Simulation summary

free-standing (001) slab of polar orthorhombic (Pca21) HfO<sub>2</sub> with 6 cation layers, polar axis ∥ c, per 1×2 cell of 52 Å²: 2 OH⁻ on the positive face, 2 H⁺ on the negative face, 2 Sm-for-Hf substitutions, 1 O vacancy, with Sm in the surface cation layer at the positive end of the polarization
functional: r2SCAN+rVV10
remark: not checked against measurements; includes a lasting rearrangement of the host
solution energy (taking up bixbyite Sm2O3 and giving off monoclinic HfO2): -0.571 eV per Sm

cubic diamond (C), interstitial Cl atom (Cl<sub>i</sub>), defects of charge -1 at 1 × 10²⁰ cm⁻³, no scattering by free electrons or holes
functional: HSE06 (partly with r2SCAN force constants) + T-matrix and Boltzmann transport
remark: the same calculation in r2SCAN missed its lab check on dopants that give free carriers; from a small supercell, whose images affect the defect strongly
lattice thermal conductivity at 300 K (with only the defect's force-constant change, as if it had no mass): 1010 W/(m K)

amorphous Na2Si2O5, reaction Na-O + H2O → Na-OH + H-O of one molecule with one Na-O bond, at one 2.48 Å bond picked for a low transition state, with the attacked Na bonded to 4 O, and the leaving O to 1 Si and 3 Na at angles of 96°, 120° and 121° to the bond
functional: PBE0-D3(BJ) on r2SCAN+rVV10 geometries
remark: the same calculation in r2SCAN+rVV10 missed its lab check on reaction energies; a learned potential made the glass; other bonds change too; the search is unsure in glasses with a metal; includes a lasting rearrangement of the glass
reaction energy (from the free gas and the empty glass, negative if favourable): -0.74 eV

InGaZnO<sub>4</sub> in the amorphous state, In atom (bonded to 6 O; 3.95 Å from the defect) at interstitial H (charge -1; as a hydroxyl; nearest metals Zn at 2.4 Å, Zn at 2.6 Å, In at 2.8 Å, In at 2.8 Å and In at 2.9 Å)
functional: LAK on r2SCAN geometries
remark: such values missed their lab check, which had only other elements; a learned potential made the glass; it may ionize in a larger cell; metals trap two of the electrons, and in HSE06 such forms are almost never as stable as charge +1
quadrupole coupling C_Q of ¹¹⁵In: 238 MHz